First-principles data

optB88-vdW gives orthorhombic Ba3SrAu2O in No. 67 (remark: doubtful: it includes the strain energy of another functional's geometry) an energy relative to the Immm order of -2.760 meV/atom. DFT (PBEsol) predicts that Fe3CoMn2 in C2/m (remark: doubtful; without LO-TO splitting) has a highest zone-center phonon of 276 cm⁻¹. DFT (r2SCAN) predicts that InGa6P3Sb4 in R3m has a lattice constant a of 4.174 Å, a lattice constant c of 72.04 Å, a density of 5.101 g/cm³ and a mean distance to the nearest neighbour of 2.509 Å. DFT (r2SCAN) gives tetragonal RuGe2 in No. 123 (using the RuSi2 cell parameters) a bulk modulus of 257 GPa. DFT (r2SCAN) gives Rb3CoH6 in Fm-3m (at 3 GPa) an onset of strong absorption (10 per μm) of 4.549 eV, a reflectance at 589 nm of 10.64 %, a refractive index at 589 nm of 1.968, an extinction coefficient at 589 nm of 0.000, a refractive index at 193 nm of 1.261 and an extinction coefficient at 193 nm of 0.794. DFT (r2SCAN) gives tetragonal Ag2ScGaS4 in No. 121 an elastic constant C33 of 73.93 GPa, an elastic constant C44 of 15.26 GPa, a Poisson's ratio (Hill average) of 0.409, a longitudinal speed of sound in a polycrystal of 4.441 km/s, a transverse speed of sound in a polycrystal of 1.743 km/s and an elastic Debye temperature of 207.4 K. DFT (r2SCAN) predicts that tetragonal Ba2IrO4 in No. 139 (+2% (001) biaxial strain, out-of-plane dimension fixed) has a density of states within about 0.2 eV of the Fermi level of 0.576 states/eV per atom, an energy relative to the unstrained cell of 11.89 meV/atom and a mean in-plane stress, positive in tension of 6.076 GPa. DFT (PBEsol) predicts that orthorhombic RuIr3O8 in No. 71 (-3% (100) biaxial strain, out-of-plane dimension fixed) has a density of states within about 0.4 eV of the Fermi level of 0.429 states/eV per atom, an energy relative to the unstrained cell of 39.95 meV/atom and a mean in-plane stress, positive in tension of -21.22 GPa. DFT (r2SCAN) predicts that orthorhombic BaSr2Hg4 in No. 71 ((001) plane strained biaxially by -1.5%) has a volume of 32.5 Å³ per atom. DFT (r2SCAN) predicts that monoclinic TaAsP in No. 13 has a lattice constant a of 7.660 Å, a lattice constant b of 6.726 Å, a lattice constant c of 9.119 Å, a density of 9.331 g/cm³, a mean distance to the nearest neighbour of 2.516 Å and a β of the conventional cell of 119.6 °. TASK gives trigonal Ho2CN2O2 in No. 164 (under 20 GPa) a largest spin moment on one atom of 3.867 μB. hybrid DFT (HSE06) predicts that tetragonal RuTiTaO6 in No. 102 ((001) plane strained biaxially by -1%) has a magnetic moment of 0.11 μB per atom.